First-principles data

Rh$_{4}$As$_{4}$Te$_{3}$S in Cm, monoclinic by PBEsol -> B$_{0}$ 134 GPa